Calculated properties

orthorhombic Mn₂Fe₃Ga₃ (Pmmm) / DFT (r2SCAN) / average Bader volume per Mn atom 11.8 Å^3 / average Bader volume per Fe atom 12.5 Å^3 / average Bader volume per Ga atom 14.1 Å^3
Co2TaTe2 (Pnma) / r2SCAN+rVV10 / average Bader volume per Co atom 12.5 Å^3 / average Bader volume per Ta atom 13.7 Å^3 / average Bader volume per Te atom 30.1 Å^3
zircon-type DyVO₄ / DFT (r2SCAN) / average Bader volume per Dy atom 12.9 Å^3 / average Bader volume per V atom 7.4 Å^3 / average Bader volume per O atom 14.8 Å^3
orthorhombic NiPd₂Te₂ (Ibam) / DFT (r2SCAN) / average Bader volume per Ni atom 11.8 Å^3 / average Bader volume per Pd atom 17.6 Å^3 / average Bader volume per Te atom 23.1 Å^3